Computed values

OFR2 predicts that Ba₃MgSr₅ (space group Imm2) (remark: doubtful: it includes the strain energy of another functional's geometry) has a mixing enthalpy with respect to I4/mmm Ba₈Mg and I4/mmm Sr₈Mg of 9.250 meV atom⁻¹.